[r2SCAN meta-GGA] SrRh4Sn6 (No. 121): PDOS(EF) of strontium 4d orbitals per eV per atom of Sr = 0.15, PDOS(EF) of rhodium 4d orbitals per eV per atom of Rh = 0.34, PDOS(EF) of tin 5s orbitals per eV per atom of Sn = 0.023, PDOS(EF) of tin 5p orbitals per eV per atom of Sn = 0.20
[r2SCAN meta-GGA] Ti3Mn2Fe (No. 123): on-site magnetic moment m_Mn = 2.01 Bohr magnetons, on-site magnetic moment m_Fe = 1.47 Bohr magnetons
[r2SCAN meta-GGA] Y2Ga (No. 62): PDOS(EF) of yttrium 4d orbitals per eV per atom of Y = 0.78, PDOS(EF) of gallium 4s orbitals per eV per atom of Ga = 0.015, PDOS(EF) of gallium 4p orbitals per eV per atom of Ga = 0.34
[r2SCAN meta-GGA] HfTi2AuC (No. 123): elastic constant C11 = 376 GPa, elastic constant C12 = 87.2 GPa, elastic constant C13 = 75.6 GPa, elastic constant C33 = 387 GPa, elastic constant C44 = 98.7 GPa, elastic constant C66 = 106 GPa
[r2SCAN meta-GGA] LiRhH3 (Pm-3m): average interband ε₂ between 800 and 2500 nm = 4.0
[r2SCAN meta-GGA] Na3HoSi2O7 (No. 176): dNN(Si–O) = 1.62 Å, dNN(Ho–O) = 2.22 Å, dNN(Na–O) = 2.26 Å
[r2SCAN meta-GGA] BaSn (No. 141): resistivity–mean free path product along the worst axis = 595 ×10⁻¹⁶ Ω m²
[r2SCAN meta-GGA] Zr6Pd7Al16 (No. 225): number of 4d electrons per zirconium atom in filled states = 3.1, barycentre of the filled part of the Zr 4d band referenced to the Fermi energy = -1.67 eV, number of 4d electrons per palladium atom in filled states = 9.3, barycentre of the filled part of the Pd 4d band referenced to the Fermi energy = -4.48 eV, number of 3p electrons per aluminum atom in filled states = 2.2, barycentre of the filled part of the Al 3p band referenced to the Fermi energy = -3.76 eV
[r2SCAN meta-GGA] Zr3RhPt2ZnIn2 (No. 38): total DOS at the Fermi energy calculated with SOC = 0.56 per eV per atom
[r2SCAN meta-GGA] FeRhIr4 (No. 47): magnetisation μ0M = 0.35 T, spin polarization at EF = -4 %
[r2SCAN meta-GGA] LiAc(CO3)2 (No. 15): electron band mass = 2.80 m0
[r2SCAN meta-GGA] Hf2ZrNbO (No. 123): imaginary part of the interband dielectric function at 3 eV = 14, imaginary part of the interband dielectric function at 5 eV = 8.6
[r2SCAN meta-GGA] Ca5Pd4In (P4/mmm): dNN(Ca–Pd) = 3.03 Å, dNN(Ca–In) = 3.30 Å
[HSE06 hybrid DFT] LiBaHoS3 (No. 63) (remark: 4f levels left out): theoretical band-gap energy = 2.72 eV
[HSE06 hybrid DFT] NaRu(CO3)2 (No. 148): theoretical smallest direct gap = 2.55 eV
[r2SCAN meta-GGA] Mg2Pt3Ge (R-3m): average Bader charge of Mg = 1.63 e, average Bader charge of Pt = -1.22 e, average Bader charge of Ge = 0.40 e
[r2SCAN meta-GGA] Y2Ir2Si (C2/c): unscreened intraband plasma energy = 2.83 eV, lowest unscreened intraband plasma energy over electric-field directions = 2.22 eV, lowest bulk plasmon energy = 15.43 eV, solar absorptance αs (opaque) = 48 %, T_vis of a 10 nm film = 35 %, hyperbolic spectral bandwidth Δ(ħω) = 0.00 eV
[r2SCAN meta-GGA] Pt3Au2Ga8 (No. 65): resistivity–mean free path product along the worst axis = 17.7 ×10⁻¹⁶ Ω m²
[r2SCAN meta-GGA] La2Y9Sc (P4/mmm): modulus of elasticity in shear = 24.4 GPa, E-modulus = 60.1 GPa, Poisson's ratio = 0.23, density = 4.62 g/cm3, inverse volume compressibility = 37.4 GPa, elastic anisotropy index Aᵁ = 1.3
[r2SCAN+U] SrFeF5 (No. 15): theoretical band-gap energy = 3.64 eV
[r2SCAN meta-GGA] Pt2Ag2Au3 (No. 12): formation energy = -0.04 eV per atom
[r2SCAN meta-GGA] TlCuOsO5 (No. 15): dNN(Os–O) = 1.84 Å, dNN(Cu–O) = 1.89 Å, dNN(Tl–O) = 2.50 Å
[r2SCAN meta-GGA] Rb2(PF6)F2 (No. 12): magnetisation μ0M = 0.059 T
[r2SCAN+rVV10] Fr3LaBi2O6 (No. 164): mn* parallel to the (001) plane = 1.6 m0, electron effective mass along [001] = 6.3 m0
[r2SCAN meta-GGA] MgNiRhSn (No. 216): modulus of elasticity in shear = 28.0 GPa, E-modulus = 78.9 GPa, Poisson's ratio = 0.41, density = 8.41 g/cm3, inverse volume compressibility = 146 GPa, elastic anisotropy index Aᵁ = 64
[r2SCAN meta-GGA] Ca2Pd2GaAl (Ibam): reflectivity at 450 nm = 56 %, reflectivity at 550 nm = 69 %, reflectivity at 633 nm = 75 %, reflectivity at 650 nm = 75 %
[r2SCAN+rVV10] Ba2ZnInN (P21/m): reflectivity at 450 nm = 33 %, reflectivity at 550 nm = 44 %, reflectivity at 633 nm = 34 %, reflectivity at 650 nm = 33 %
[r2SCAN+rVV10] Tl3Re2OBr10 (No. 139): number of 6s electrons per thallium atom in filled states = 2.0, DOS-weighted average of E − E_VBM over occupied Tl 6s states = -4.17 eV, number of 6p electrons per thallium atom in filled states = 0.6, DOS-weighted average of E − E_VBM over occupied Tl 6p states = -2.89 eV, number of 5d electrons per rhenium atom in filled states = 5.0, DOS-weighted average of E − E_VBM over occupied Re 5d states = -3.42 eV
[r2SCAN meta-GGA] Sr2La2MgRu3O12 (P1): formation energy = -2.46 eV per atom
[r2SCAN meta-GGA] PtSc6S4 (No. 63): elastic constant C11 = 175 GPa, elastic constant C12 = 80.3 GPa, elastic constant C13 = 54.3 GPa, elastic constant C22 = 160 GPa, elastic constant C23 = 64.8 GPa, elastic constant C33 = 183 GPa
[r2SCAN+rVV10] Cs3Rb(TeO3)2 (No. 164): dNN(Te–O) = 1.86 Å, dNN(Rb–O) = 2.79 Å, dNN(Cs–O) = 3.07 Å
[r2SCAN+U+rVV10] RbCu2HfCl8 (No. 2): distance to the convex hull = 45 meV atom⁻¹, density = 3.56 g/cm3, formation energy E_f calculated with spin–orbit coupling (SOC) = -1.552 eV per atom